Simulation summary

According to LDA, CaLaAuGa (space group F-43m) has a computed band gap of 0.00 eV. According to r2SCAN+SOC, SnTaS3Se (space group P3m1) has a N(E) within ~0.2 eV of EF of 0.348 states/eV per atom. At the HSE06 level, Mg2Zn4S3Se3 (space group P2/m) (on the lattice of Mg2Cd4S3Se3) shows a computed minimum direct energy gap of 1.129 eV. According to r2SCAN+D3(BJ), CaGa2Sb2O7 (space group R32) (remark: doubtful: it includes the strain energy of another functional's geometry) has a formation energy from the elements of -2.02 eV per atom. According to WC, Pd3Se2 (space group R32) has a computed band gap of 0.00 eV. At the optB86b-vdW level, CaCuGa6 (space group P4/mmm) shows a computed band gap of 0.00 eV. At the r2SCAN level, Ti2BTe (space group R-3m) shows a ρλ perpendicular to the c-axis of 9.724 10⁻¹⁶ Ω m² and a bulk resistivity × MFP, c direction of 57.72 10⁻¹⁶ Ω m². According to PBEsol, V4Mo (space group R-3m) (under an applied pressure of 4 GPa) has a volume per atom of 13.1 Å^3/atom. At the rVV10 level, In2Si2TeS5 (space group Cm) shows an effective mass of electrons of 0.16 m0. According to PET-MAD-S 1.6 (machine-learned potential), Li4RaSb2 (space group R-3m) (remark: without LO-TO splitting) has a highest-frequency Γ mode without LO–TO splitting of 359 cm-1. According to PET-OMAD-S (machine-learned potential), SrCd3S4 (space group P4/mmm) has a volume per atom of 21.5 Å^3/atom. According to PBEsol, CdHg2ZnS4 (space group Cm) has a polycrystalline transverse sound velocity of 1.772 km s⁻¹ and a θD from elastic constants of 207.4 K.